optB88-vdW//r2SCAN+rVV10 predicts that the reaction O-H* + PH3 → O-PH2* + H2 on dried amorphous SiO2, with strained, exposed Si and 1.4 free OH per nm² (1.45 nm² cell) (remark: r2SCAN+rVV10 missed its lab check on barriers; one patch of a glass that a learned potential made; other bonds change too; the slab has a lower form) has an activation barrier from the adsorbed state of 3.09 eV and an ETS − E(separated reactants) of 2.42 eV.

rev-vdW-DF2//r2SCAN+rVV10 predicts that the etch step CH3F(g) → CH3 (on 1 Si) + F (on 1 Si) (CH3F breaking its C-F bond) on clean Si(100) p(2×2) with asymmetric dimers (1.18 nm² cell) (remark: not checked against measurements) has an activation energy from the adsorbed state of 0.14 eV, a transition-state energy vs. reactants at infinite separation of -0.25 eV, an activation energy of the reverse reaction of 3.22 eV and an overall activation barrier (maximum energy increase from any state to a subsequent one) of 0.14 eV.